First-principles data

1. Co (#225), P bound to a monovacancy, FM: r2SCAN on rescaled RPBE geometries (remark: not checked against measurements; this functional tends to overestimate metals' moments) log10 of the vacancy concentration per host atom required to trap 50% of the P at 100 °C -62.0, log10 of the vacancy concentration per host atom required to trap 50% of the P at 400 °C -34.5, log10 of the vacancy concentration per host atom required to trap 50% of the P at 800 °C -21.8
2. tungsten silicide (WSi₂) (#139), bound P–vacancy pair, with the vacancy on the W site,: DFT (r2SCAN) (remark: not checked against measurements) log10 of the vacancy concentration per host atom required to trap 50% of the P at 100 °C -60.7, log10 of the vacancy concentration per host atom required to trap 50% of the P at 400 °C -34.0, log10 of the vacancy concentration per host atom required to trap 50% of the P at 800 °C -21.7
3. zirconium nitride (ZrN) (#225), bound P–vacancy pair, with the vacancy on the N site,: r2SCAN+rVV10 on rescaled r2SCAN geometries (remark: not checked against measurements) log10 of the vacancy concentration per host atom required to trap 50% of the P at 100 °C -78.7, log10 of the vacancy concentration per host atom required to trap 50% of the P at 400 °C -43.4, log10 of the vacancy concentration per host atom required to trap 50% of the P at 800 °C -27.0
4. Ni2Si (Pnma), P trapped at a vacancy of Ni, the lowest of the inequivalent Ni sites: DFT (r2SCAN) (remark: not checked against measurements; the lowest interstitial has a host atom off its site, which may take a high barrier to reach; in the undisturbed crystal it would dissolve less, bind to vacancies more strongly and perhaps move faster; includes the vacancy's move to another kind of site) log10 of the vacancy concentration per host atom required to trap 50% of the P at 100 °C -33.6, log10 of the vacancy concentration per host atom required to trap 50% of the P at 400 °C -18.9, log10 of the vacancy concentration per host atom required to trap 50% of the P at 800 °C -12.1